Simulation summary

When C at an interstitial site (C_i) in monoclinic HfO2 (net spin 0 μB at charge +4 and 1 μB at charge +3, in a metastable form at charge +3) is calculated with HSE (remark: one charge is never the lowest (negative U)), the configuration coordinate displacement ΔQ for the +4/+3 transition is 3.20 amu^½ Å and the ΔR_max between charge states +4 and +3 is 0.17 Å. We ran HISS on a Sc atom occupying a Ga lattice site complexed with a N vacancy (Sc_Ga–V_N) in α-GaN (net spin 0 μB at charge +3 and 1 μB at charge +2, in a metastable form at charge +3) (remark: the pair isn't bound at some charges) and found that its configuration coordinate displacement ΔQ for the +3/+2 transition is 3.31 amu^½ Å and its ΔR_max between charge states +3 and +2 is 0.22 Å. We ran DD-r2SCAN on a Pt atom occupying a Si lattice site (Pt_Si) in β-Si3N4 (net spin 0 μB at charge -2 and 1 μB at charge -3) (remark: the spin is unsure) and found that its configuration coordinate displacement ΔQ for the -2/-3 transition is 4.43 amu^½ Å and its ΔR_max between charge states -2 and -3 is 0.58 Å. When a P atom occupying an O lattice site (P_O) in low quartz (SiO2) (net spin 2 μB at charge +1 and 1 μB at charge 0) is calculated with HISS (remark: the spin is unsure), the configuration coordinate displacement ΔQ for the +1/0 transition is 2.92 amu^½ Å and the ΔR_max between charge states +1 and 0 is 0.25 Å.